DFT results

When the reaction Mo(CO)6 → MoC6O6(NH2)* (in which the surface's Si-N bond parts, with what it took from the surface in brackets) at a full inhibitor layer of acetic acid (bound by AcOH + NH2* → C2H3O2* + NH3; 4.3 per nm²) on amorphous Si3N4 with 4.3 NH2 and 4.3 NH per nm² (1.16 nm² cell) is calculated with rev-vdW-DF2//r2SCAN+rVV10 (remark: not checked against measurements; its edge-sharing tetrahedra may be unusually reactive; one patch of a glass that a learned potential made; the slab has a lower form), the transition-state energy (relative to the separated reactants) is 1.21 eV, the activation barrier (from the adsorbed state) is 1.71 eV, the shift of the transition-state energy by the inhibitor (inhibited less uninhibited surface, each at its best site) is 0.17 eV and the reaction energy (from the separated reactants to the adsorbed products) is -0.32 eV.
We ran HSE06-D3(BJ)//r2SCAN+rVV10 on the reaction MoO2Cl2 → MoO2Cl* + Cl* at a full inhibitor layer of butanethiol (bound by BuSH + OH* → C4H9S* + H2O; 3.3 per nm²), less one molecule per cell, on a-HfO2 with an OH site density of 6.7 sites/nm² (1.19 nm² cell) (remark: not checked against measurements; from a constrained structure, not a true saddle; one patch of a glass that a learned potential made) and found that its transition-state energy (relative to the separated reactants) is -1.22 eV, its activation barrier (from the adsorbed state) is 0.13 eV and its shift of the transition-state energy by the inhibitor (inhibited less uninhibited surface, each at its best site) is 0.62 eV.